| formula | case | functional | remark | ⟨d_NN⟩ (Mg site, 12-fold coordination) [Å] |
|---|---|---|---|---|
| MgC12 | nanosheet | r²SCAN | doubtful: two programs disagree under PBEsol | 2.353 |